Computed values

Compound & System & Theory & Remark & Core-level Zr 3d binding-energy shift (relative to the perfect crystal) [eV] \\
\hline
zircon-type ZrSiO$_{4}$ & F incorporated on the O sublattice neighboring an O monovacancy, charge -1, atom: Zr with 6 O at 2.12 to 2.30 Å and 1 F at 2.28 Å, 2.3 Å from the defect & PBEsol ΔSCF on r²SCAN geometries & such values missed their lab check, which had only other elements; less sure, as charge may have moved towards the hole & -1.39 \\